Calculated properties

Calculations on gaseous RuMeF2⁻ (triplet, anion of: difluoro(methyl)ruthenium) with r2SCAN-D4//ωB97X-D3(BJ) (remark: the singlet is spin-contaminated, so the true gap is probably about twice this) yield an electronic energy of the singlet relative to the triplet of 0.44 eV.
With DFT-HSE06, we obtain for a Mo_In center in cubic In2O3 (6-fold O-coordinated In site, mean distance 2.19 Å, total magnetic moment 1 μB for q = +2 and 2 μB for q = +1, metastable configuration for q = +2) a transition level above valence band (+2/+1) of 2.16 eV and a transition level below conduction band (+2/+1) of 0.45 eV.
Calculations on the gas-phase reaction ZnH(OiPr) → ZnH(OH) + propene with PBE0-D3(BJ) (remark: not checked against measurements) yield a reaction enthalpy at 298 K of 63.7 kJ/mol and a reaction entropy at 298 K and 1 bar of 167 J/(mol K).
Calculations on a Si_Cu center in CuAl [No. 12] (the 4i Cu position whose shortest interatomic distance is 2.49 Å, to Al, lattice parameter β = 125°) with DFT-r2SCAN (remark: not checked against measurements) yield a formation energy relative to that of Si's most stable site (extreme Cu-rich limit, where a native defect costs no energy) of 1.00 eV, a formation energy relative to that of Si's most stable site (extreme Al-rich limit, where a native defect costs no energy) of 0.27 eV and a formation energy relative to that of Si's most stable site (chemical potentials midway between their two extremes) of 0.55 eV.
With r2SCAN+rVV10, we obtain for wurtzite AlN with 4.17% B on the cation sublattice ((0001) thin film under 0% biaxial strain, one quasirandom Al46B2N48 supercell) a mean Born effective charge of Al (perpendicular to c) of 2.53 e, a mean Born effective charge of Al (along c) of 2.69 e, a mean Born effective charge of B (perpendicular to c) of 2.39 e, a mean Born effective charge of B (along c) of 2.33 e, a mean Born effective charge of N (perpendicular to c) of -2.52 e and a mean Born effective charge of N (along c) of -2.68 e.
With DD-RSH-CAM, we obtain for a Ru_i center in t-Te (remark: a lower state may be missing; a charge may not be stable; this method missed its lab check) a highest stable charge of 2 e and a lowest stable charge of -1 e.
Calculations on an isolated system of one neutral iron atom and one neutral thallium atom (lowest state found, a positive value means Tl is the positive end of the dipole) with scalar-relativistic r2SCAN yield a dipole moment (2.4 Å apart) of 0.07 D.
Calculations on the gas-phase reaction HfCl3(NHMe) → HfCl3 + NHMe with r2SCAN-D4//PBE0-D3(BJ) (remark: not checked against measurements) yield a bond dissociation enthalpy at 298 K of 402.5 kJ/mol.
Calculations on Zn on Zr's site in ZrO2 [P42/nmc] (with the pure elements as reservoirs) with rev-vdW-DF2 with HSE06 band edges (remark: not checked against measurements) yield a formation energy with Fermi level in mid gap of 6.83 eV and a most stable charge with Fermi level in mid gap of -2 e.
With PBEsol ΔSCF on r2SCAN geometries, we obtain for Ge on Si's site in Si2N2O [Cmc21] (charge 0, atom: O with 1 Si at 1.62 Å and 1 Ge at 1.75 Å, 1.8 Å from the defect) (remark: such values missed their lab check) a core-level O 1s binding-energy shift (relative to the perfect crystal) of -0.33 eV.
With RPBE, we obtain for the Al adatom on Al-terminated L12 Al3Sc(210) (ideal bulk truncation, energetically most favorable termination) (remark: the same calculation in r2SCAN missed its lab check on pure metals' adatoms; this ideal face wouldn't be stable in equilibrium) a migration barrier (along [001]) of 0.11 eV, a migration barrier (across [001]) of 1.60 eV and a migration barrier counted from the lowest metastable state on its path (across [001]) of 1.52 eV.
Calculations on the SiIN(C(CH3)(NCH(CH3)2))(CH(CH3)2) adsorbate on the Ni/Si-terminated NiSi(111) slab with rev-vdW-DF2 (remark: the surface itself rearranges) yield a shortest bond from adsorbate C to surface Si of 2.01 Å, a shortest bond from adsorbate N to surface Si of 1.76 Å, a shortest bond from adsorbate Si to surface Ni of 2.24 Å, a shortest bond from adsorbate Si to surface Si of 2.32 Å, a C-C bond length within the adsorbate of 1.53 Å and a longest C-N bond length within the adsorbate of 1.60 Å.